r2SCAN meta-GGA gives orthorhombic Pd₄FeV (space group No. 47) a perceptual lightness L* of 85, an a* (CIELAB colour) of 0.00, a b* coordinate in CIELAB colour space of 0.00 and a CIE 1976 a,b chroma of 0.00.

r2SCAN meta-GGA predicts that Ca4Zn3Sn (space group R-3m) has an unscreened Drude ħω_p of 5.02 eV, a minimum unscreened plasma energy over polarizations of 4.97 eV, a ħω of the lowest plasmon of 11.74 eV, a negative of the ratio of the real to the imaginary part of the permittivity at 633 nm of 0.44, a percentage of solar radiation absorbed by an opaque slab of 37 % and a luminous transmittance T_lum for a 10 nm thin film of 35 %.

r²SCAN+rVV10 gives SnTa3Te6 (space group P63/mcm) a N_5s(EF) of Sn in states/(eV·Sn atom) of 0.015, a N_5p(EF) of Sn in states/(eV·Sn atom) of 0.14, a N_5d(EF) of Ta in states/(eV·Ta atom) of 0.96, a N_5s(EF) of Te in states/(eV·Te atom) of 0.009 and a N_5p(EF) of Te in states/(eV·Te atom) of 0.090.

r²SCAN+rVV10 gives monoclinic Y₂BrCl₂ (space group No. 12) a K/G of 1.68, a speed of sound (longitudinal) of 4.01 km/s, a shear sound velocity of 2.31 km/s, a Debye-averaged speed of sound of 2.57 km/s, a Debye temperature of 256 K and a κph,min of 0.54 W m-1 K-1.

r2SCAN meta-GGA predicts that monoclinic In₄Zn₂Ca₃ (space group No. 12) has an enthalpy of formation of -0.49 eV/atom.

r²SCAN+rVV10 predicts that triclinic C₁₅H₁₉NO₂S (space group No. 2) has a volume per atom of 9.0 Å3/atom.

r²SCAN+U predicts that cubic TiFeLaBaO₆ (space group No. 216) has an energy above hull (E_hull) of 51 meV per atom and a mass per unit volume of 6.34 g/cc.

r2SCAN meta-GGA predicts that hexagonal Hf₄PN₃ (space group No. 194) has a perceptual lightness L* of 89, an a* (CIELAB colour) of -6, a b* coordinate in CIELAB colour space of 9 and a CIE 1976 a,b chroma of 11.